## Ag2Rh3Zn in P4/mmm
PBEsol+DMFT results
largest local d moment surviving at long times in the paramagnet: 0.368 μB
maximum short-time (τ = 0) d-shell moment: 1.277 μB
quasiparticle mass enhancement 1/Z: 1.393

## ZrNbGeS6 in P3m1
PBEsol+DMFT results
largest local d moment surviving at long times in the paramagnet: 0.197 μB
maximum short-time (τ = 0) d-shell moment: 1.681 μB
quasiparticle mass enhancement 1/Z: 1.142

## BaFeRhP2 in I-4m2
PBEsol+DMFT results
largest local d moment surviving at long times in the paramagnet: 0.200 μB
maximum short-time (τ = 0) d-shell moment: 1.752 μB
quasiparticle mass enhancement 1/Z: 1.214

## orthorhombic Ca2Mn4N2AsP in Amm2
PBEsol+DMFT results
remark: not the ground state
largest local d moment surviving at long times in the paramagnet: 1.359 μB
maximum short-time (τ = 0) d-shell moment: 2.365 μB
quasiparticle mass enhancement 1/Z: 2.698

## cubic PdSiTe in F-43m, with the lattice vectors of PdGeTe
PBEsol+DMFT results
largest local d moment surviving at long times in the paramagnet: 0.017 μB
maximum short-time (τ = 0) d-shell moment: 0.745 μB
quasiparticle mass enhancement 1/Z: 1.013

## orthorhombic TaVAl in Imma
PBEsol+DMFT results
largest local d moment surviving at long times in the paramagnet: 0.238 μB
maximum short-time (τ = 0) d-shell moment: 1.882 μB
quasiparticle mass enhancement 1/Z: 1.163

## hexagonal HfTiCSb in P63mc
PBEsol+DMFT results
largest local d moment surviving at long times in the paramagnet: 0.093 μB
maximum short-time (τ = 0) d-shell moment: 1.582 μB
quasiparticle mass enhancement 1/Z: 1.070

## orthorhombic SrPdMnGe2 in F222
PBEsol+DMFT results
largest local d moment surviving at long times in the paramagnet: 2.991 μB
maximum short-time (τ = 0) d-shell moment: 3.283 μB

## B2 CoGa
PBEsol+DMFT results
largest local d moment surviving at long times in the paramagnet: 0.221 μB
maximum short-time (τ = 0) d-shell moment: 1.371 μB
quasiparticle mass enhancement 1/Z: 1.489

## cubic Ti6ZnGa in Pm-3
PBEsol+DMFT results
largest local d moment surviving at long times in the paramagnet: 0.180 μB
maximum short-time (τ = 0) d-shell moment: 1.681 μB
quasiparticle mass enhancement 1/Z: 1.231

## tetragonal CoIn2 in P4/mmm
PBEsol+DMFT results
largest local d moment surviving at long times in the paramagnet: 0.226 μB
maximum short-time (τ = 0) d-shell moment: 1.403 μB
quasiparticle mass enhancement 1/Z: 1.407

## ReRh2 in Cmcm
PBEsol+DMFT results
largest local d moment surviving at long times in the paramagnet: 0.062 μB
maximum short-time (τ = 0) d-shell moment: 1.288 μB
quasiparticle mass enhancement 1/Z: 1.099

## tetragonal TiHfNiAu in P4mm
PBEsol+DMFT results
largest local d moment surviving at long times in the paramagnet: 0.142 μB
maximum short-time (τ = 0) d-shell moment: 1.643 μB
quasiparticle mass enhancement 1/Z: 1.158

## tetragonal YNi2Si2 in I4/mmm, (110) biaxial strain, ε = -2%
PBEsol+DMFT results
largest local d moment surviving at long times in the paramagnet: 0.075 μB
maximum short-time (τ = 0) d-shell moment: 0.980 μB
quasiparticle mass enhancement 1/Z: 1.160

## tetragonal RhAg4 in I4/m, uniaxial [001] strain of -2.4%
PBEsol+DMFT results
largest local d moment surviving at long times in the paramagnet: 0.175 μB
maximum short-time (τ = 0) d-shell moment: 1.137 μB
quasiparticle mass enhancement 1/Z: 1.253

## cubic MgTaRu2 in Fm-3m
PBEsol+DMFT results
largest local d moment surviving at long times in the paramagnet: 0.073 μB
maximum short-time (τ = 0) d-shell moment: 1.419 μB
quasiparticle mass enhancement 1/Z: 1.099